Calculated properties

Task: estimate the DFT (r2SCAN) result for an O atom (bonded to 1 In, 1 Ga and 2 Zn at 1.82 to 2.20 Å) in am-InGaZnO4 (defect-free, quenched sample 7) (remark: such values missed their lab check; a learned potential made the glass).
Answer: ¹⁷O QCC (C_Q) 3.22 MHz and EFG asymmetry parameter η 0.88

Task: estimate the LAK on r²SCAN geometries result for an O atom (bonded to 1 Ga and 3 Zn; 3.19 Å from the defect) at an O vacancy (charge 0; the missing O was bonded to 1 Ga and 2 Zn; nearest metals Zn at 1.5 Å, Ga at 1.6 Å, Zn at 1.8 Å, Zn at 3.4 Å and In at 3.6 Å) in amorphous mixed oxide of indium, gallium and zinc in the atomic proportions 1:1:4 (remark: such values missed their lab check; a learned potential made the glass).
Answer: ¹⁷O QCC (C_Q) 2.26 MHz

Q: What does HSE06 on r²SCAN geometries give for an O atom (bonded to 2 Ga and 1 Zn; 1.88 Å from the defect) at an O vacancy holding two H (charge +2; as one H on metal and a hydroxyl; the missing O was bonded to 2 Ga and 1 Zn; nearest metals Ga at 1.7 Å, Ga at 2.1 Å, Zn at 2.2 Å, Zn at 3.3 Å and Zn at 3.5 Å) in amorphous Ga-Zn-O with Ga:Zn = 1:1 (remark: such values missed their lab check; a learned potential made the glass)?
A: The ¹⁷O QCC (C_Q) is 3.99 MHz.

Q: What does LAK on r²SCAN geometries give for an O atom (bonded to 3 In and 1 Ga at 2.12 to 2.22 Å) in amorphous In-Ga-O with In:Ga = 1:1 (defect-free, quenched sample 2) (remark: such values missed their lab check; a learned potential made the glass)?
A: The ¹⁷O QCC (C_Q) is 2.84 MHz.

Q: What does DFT (r2SCAN) give for an O atom (bonded to 1 Ga and 3 Zn; 3.51 Å from the defect) at interstitial H (charge -1; as a hydroxyl; nearest metals Zn at 2.4 Å, Zn at 2.4 Å, Ga at 2.5 Å, Zn at 2.6 Å and Ga at 2.8 Å) in amorphous mixed oxide of indium, gallium and zinc in the atomic proportions 4:2:3 (remark: such values missed their lab check; a learned potential made the glass; it may ionize in a larger cell; metals trap two of the electrons, and in HSE06 such forms are almost never as stable as charge +1)?
A: The ¹⁷O QCC (C_Q) is 3.76 MHz and the EFG asymmetry parameter η is 0.67.

Q: What does HSE06 on r²SCAN geometries give for an O atom (bonded to 3 Ga at 1.85 to 1.94 Å) in amorphous In-Ga-O with In:Ga = 1:2 (defect-free, quenched sample 1) (remark: such values missed their lab check; a learned potential made the glass)?
A: The ¹⁷O QCC (C_Q) is 6.64 MHz.

Task: estimate the LAK on r²SCAN geometries result for an O atom (bonded to 3 Ga at 1.81 to 2.23 Å) in am-Ga2O3 (defect-free, quenched sample 3) (remark: such values missed their lab check; a learned potential made the glass).
Answer: ¹⁷O QCC (C_Q) 3.90 MHz

Q: What does DFT (r2SCAN) give for an O atom (bonded to 3 Ga at 1.86 to 1.97 Å) in amorphous mixed oxide of indium, gallium and zinc in the atomic proportions 2:1:1 (defect-free, quenched sample 2) (remark: such values missed their lab check; a learned potential made the glass)?
A: The ¹⁷O QCC (C_Q) is 4.89 MHz and the EFG asymmetry parameter η is 0.78.

Task: estimate the HSE06 on r²SCAN geometries result for an O atom (bonded to 4 In and 1 Ga at 1.93 to 2.56 Å) in amorphous In-Ga-O with In:Ga = 2:1 (defect-free, quenched sample 2) (remark: such values missed their lab check; a learned potential made the glass; the sign means little, as η is near 1).
Answer: ¹⁷O QCC (C_Q) 0.72 MHz

Q: What does HSE06 on r²SCAN geometries give for an O atom (bonded to 2 In, 1 Ga and 1 Zn; to 1 In, 1 Ga and 2 Zn without the defect; 2.26 Å from the defect) at an O vacancy holding two H (charge 0; as two H on metals; the missing O was bonded to 1 In, 1 Ga and 2 Zn; nearest metals Zn at 1.9 Å, Ga at 1.9 Å, Zn at 2.2 Å, In at 2.8 Å and Ga at 3.4 Å) in amorphous In-Ga-Zn oxide (In:Ga:Zn = 3:1:2) (remark: such values missed their lab check; a learned potential made the glass)?
A: The ¹⁷O QCC (C_Q) is 4.19 MHz.

Q: What does HSE06 on r²SCAN geometries give for an O atom (bonded to 2 In, 1 Ga and 1 Zn; 3.22 Å from the defect) at interstitial H (charge -1; as H on metal; nearest metals In at 1.7 Å, In at 2.1 Å, In at 3.1 Å, Ga at 3.2 Å and Ga at 3.4 Å) in amorphous mixed oxide of indium, gallium and zinc in the atomic proportions 4:1:1 (remark: such values missed their lab check; a learned potential made the glass; usually not the lowest form at this charge)?
A: The ¹⁷O QCC (C_Q) is 3.68 MHz.

Task: estimate the LAK on r²SCAN geometries result for an O atom (of a hydroxyl; neighbours In at 2.24 Å (which has 6 O), In at 2.40 Å (6 O), In at 2.44 Å (6 O); H at 0.967 Å; 0.97 Å from the defect) at an O vacancy holding two H (charge +2; as one H on metal and a hydroxyl; the missing O was bonded to 4 In; nearest metals In at 2.1 Å, In at 2.2 Å, In at 2.3 Å, In at 2.3 Å and In at 3.4 Å) in amorphous mixed oxide of indium, gallium and zinc in the atomic proportions 10:1:1 (remark: such values missed their lab check; a learned potential made the glass).
Answer: ¹⁷O QCC (C_Q) -6.91 MHz and EFG asymmetry parameter η 0.69

Q: What does LAK on r²SCAN geometries give for an O atom (bonded to 2 In and 1 Ga; 2.89 Å from the defect) at an O vacancy (charge +2; the missing O was bonded to 3 In; nearest metals In at 2.2 Å, In at 2.9 Å, In at 3.0 Å, Zn at 3.1 Å and Ga at 3.6 Å) in amorphous mixed oxide of indium, gallium and zinc in the atomic proportions 2:1:2 (remark: such values missed their lab check; a learned potential made the glass)?
A: The ¹⁷O QCC (C_Q) is 5.02 MHz.

Q: What does HSE06 on r²SCAN geometries give for an O atom (bonded to 2 Ga and 1 Zn; 3.14 Å from the defect) at interstitial H (charge +1; as a hydroxyl; nearest metals Ga at 2.4 Å, Ga at 2.7 Å, In at 2.7 Å, Zn at 2.8 Å and Ga at 2.9 Å) in amorphous mixed oxide of indium, gallium and zinc in the atomic proportions 2:3:1 (remark: such values missed their lab check; a learned potential made the glass)?
A: The ¹⁷O QCC (C_Q) is 5.85 MHz.

Q: What does HSE06 on r²SCAN geometries give for an O atom (bonded to 2 In and 1 Ga; 1.94 Å from the defect) at interstitial H (charge -1; as a hydroxyl; nearest metals In at 2.7 Å, In at 2.7 Å, In at 2.9 Å, In at 3.0 Å and Ga at 3.0 Å) in amorphous In-Ga-Zn oxide (In:Ga:Zn = 3:1:1) (remark: such values missed their lab check; a learned potential made the glass; metals trap two of the electrons, and in HSE06 such forms are almost never as stable as charge +1; the sign means little, as η is near 1)?
A: The ¹⁷O QCC (C_Q) is -3.08 MHz.

Task: estimate the HSE06 on r²SCAN geometries result for an O atom (bonded to 3 Ga at 1.85 to 2.05 Å) in amorphous mixed oxide of indium, gallium and zinc in the atomic proportions 1:3:2 (defect-free, quenched sample 2) (remark: such values missed their lab check; a learned potential made the glass).
Answer: ¹⁷O QCC (C_Q) 3.83 MHz

Q: What does HSE06 on r²SCAN geometries give for an O atom (bonded to 1 In and 3 Zn; to 1 In and 4 Zn without the defect; 2.94 Å from the defect) at interstitial H (charge +1; as a hydroxyl; nearest metals Zn at 2.5 Å, In at 2.6 Å, Zn at 2.6 Å, Zn at 2.6 Å and Zn at 2.6 Å) in amorphous In-Zn-O with In:Zn = 1:3 (remark: such values missed their lab check; a learned potential made the glass)?
A: The ¹⁷O QCC (C_Q) is 3.91 MHz.

Task: estimate the HSE06 on r²SCAN geometries result for an O atom (bonded to 4 Zn; to 3 Zn without the defect; 2.48 Å from the defect) at interstitial H (charge +1; as a hydroxyl; nearest metals Zn at 2.4 Å, Zn at 2.6 Å, Zn at 2.6 Å, Zn at 2.6 Å and Zn at 2.7 Å) in amorphous Ga-Zn-O with Ga:Zn = 1:5 (remark: such values missed their lab check; a learned potential made the glass).
Answer: ¹⁷O QCC (C_Q) -3.14 MHz